the study of doping limits (r²SCAN+rVV10, against HSE06's band edges) run on Ge1 Se2 (P4₂/nmc, no. 137) finished: p-type dopability limit above the valence band edge = -0.65 eV
the study of doping limits (r²SCAN, against HSE06's band edges) run on In2 Mg1 Se4 (I4̄, no. 82) finished: p-type dopability limit above the valence band edge = 1.15 eV, upper limit of the Fermi level under n-type doping, measured down from the CBM = -0.03 eV, lower of the n-type and p-type doping limits = -0.03 eV
the study of doping limits (r²SCAN, against HSE06's band edges) run on Ge1 Pt1 S1 (Pca2₁, no. 29) finished: p-type dopability limit above the valence band edge = -0.39 eV, upper limit of the Fermi level under n-type doping, measured down from the CBM = -0.81 eV
the study of doping limits (r²SCAN, against HSE06's band edges) run on Ba15 Ir4 O45 Sc16 (C2/m, no. 12) finished: p-type dopability limit above the valence band edge = -0.44 eV, upper limit of the Fermi level under n-type doping, measured down from the CBM = 1.86 eV
the study of doping limits (r²SCAN+rVV10, against HSE06's band edges) run on Ag1 Al5 S8 (F4̄3m, no. 216) finished: p-type dopability limit above the valence band edge = 0.81 eV, upper limit of the Fermi level under n-type doping, measured down from the CBM = 1.07 eV, lower of the n-type and p-type doping limits = 0.81 eV
the study of doping limits (r²SCAN, against HSE06's band edges) run on Li4MgGe2TeSe6 (Cc) finished: p-type dopability limit above the valence band edge = 0.90 eV, upper limit of the Fermi level under n-type doping, measured down from the CBM = 0.98 eV, lower of the n-type and p-type doping limits = 0.90 eV
the study of doping limits (r²SCAN+rVV10, against HSE06's band edges) run on Cl2 N1 Ta1 (C2/m, no. 12) finished: p-type dopability limit above the valence band edge = 1.64 eV, upper limit of the Fermi level under n-type doping, measured down from the CBM = -0.13 eV
the study of doping limits (r²SCAN+rVV10, against HSE06's band edges) run on ordered BeTe₀.₅Se₀.₅ (I4̄2d, no. 122) finished: p-type dopability limit above the valence band edge = -0.69 eV, upper limit of the Fermi level under n-type doping, measured down from the CBM = 0.51 eV, larger of the doping-limit offsets EC − E_lim(n) and E_lim(p) − EV = 0.51 eV
the study of doping limits (r²SCAN+rVV10, against HSE06's band edges) run on Se1 Te1 W1 (R3m, no. 160) finished: p-type dopability limit above the valence band edge = -1.42 eV, upper limit of the Fermi level under n-type doping, measured down from the CBM = -0.69 eV
the study of doping limits (r²SCAN, against HSE06's band edges) run on Al3 P5 Sn1 Zn1 (P1, no. 1) finished: p-type dopability limit above the valence band edge = 0.64 eV, upper limit of the Fermi level under n-type doping, measured down from the CBM = 0.59 eV, lower of the n-type and p-type doping limits = 0.59 eV
the study of doping limits (r²SCAN+rVV10, against HSE06's band edges) run on Ca1 Hf1 S3 (Pnma, no. 62) finished: p-type dopability limit above the valence band edge = 0.05 eV, upper limit of the Fermi level under n-type doping, measured down from the CBM = -0.67 eV
the study of doping limits (r²SCAN, against HSE06's band edges) run on Ge1 Si5 (Cmc2₁, no. 36) finished: p-type dopability limit above the valence band edge = -1.52 eV
the study of doping limits (r²SCAN, against HSE06's band edges) run on ordered K₁.₅Na₀.₅SnO₃ (C2/m, no. 12) finished: p-type dopability limit above the valence band edge = 1.19 eV, upper limit of the Fermi level under n-type doping, measured down from the CBM = 0.40 eV
the study of doping limits (r²SCAN, against HSE06's band edges) run on B2 S4 Sr1 (Cccm, no. 66) finished: p-type dopability limit above the valence band edge = 0.20 eV, upper limit of the Fermi level under n-type doping, measured down from the CBM = 0.91 eV, larger of the doping-limit offsets EC − E_lim(n) and E_lim(p) − EV = 0.91 eV
the study of doping limits (r²SCAN, against HSE06's band edges) run on Cu3Ti4TaO12 (P63/mcm) finished: p-type dopability limit above the valence band edge = 0.78 eV
the study of doping limits (r²SCAN, against HSE06's band edges) run on orthorhombic Bi₂SiO₅ (Cmc2₁, no. 36) finished: p-type dopability limit above the valence band edge = 1.23 eV